| Formula | Symmetry | Method | Remark | Total magnetic moment per atom [Bohr magnetons per atom] |
|---|---|---|---|---|
| SmTaB4 | Pbam | r2SCAN+rVV10 | 4f moments left out | 0.00 |
| Ti2VIn | Cmcm | r2SCAN+rVV10 | the magnetic order is undecided | 0.00 |
| ZrMoMn | Imma | DFT (r2SCAN) | - | 0.00 |
| SrNH | Pnma | DFT (r2SCAN) | - | 0.00 |
| ThBi2 | Pnma | DFT (r2SCAN) | - | 0.00 |
| ErFe3Ge2 | P63/mmc | DFT (r2SCAN) | 4f moments left out; the magnetic order is undecided | 0.00 |
| RaSrNb4N8 | P-31m | DFT (r2SCAN) | - | 0.00 |
| Tm13In2 | P-1 | DFT (r2SCAN) | 4f moments left out; the magnetic order is undecided | 0.00 |
| SrCa3Ni | P-1 | r2SCAN+rVV10 | the magnetic order is undecided | 0.04 |
| Ca3Ir4Si4 | I-43m | DFT (r2SCAN) | - | 0.00 |
| GdPt5Sb | R-3 | DFT (r2SCAN) | the magnetic order is undecided | 0.99 |
| Ac | Fm-3m | DFT (r2SCAN) | - | 0.00 |
| Cu6ZnSi | P-6m2 | DFT (r2SCAN) | - | 0.00 |
| Ca2MgGe2 | C2/m | DFT (r2SCAN) | - | 0.00 |
| BaSr8Hg7S16 | P-1 | HSEsol | - | 0.00 |
| Ni2Pt3 | P-1 | DFT (r2SCAN) | - | 0.58 |
| NiO | Fm-3m | r2SCAN+U | - | 0.00 |
| Sc4Ti3O12 | R-3 | DFT (r2SCAN) | - | 0.00 |
| Fe5Al3 | Im-3m | DFT (r2SCAN) | - | 1.50 |
| Th5C4 | R-3m | DFT (r2SCAN) | the magnetic order is undecided | 0.07 |
| In2AsP | P-4m2 | r2SCANh | - | 0.00 |
| Sb2TeS2 | R3m | r2SCAN+rVV10 | - | 0.00 |
| BaCuS3 | P21/c | DFT (r2SCAN) | - | 0.00 |
| TaRu7 | P-6m2 | DFT (PBEsol) | - | 0.00 |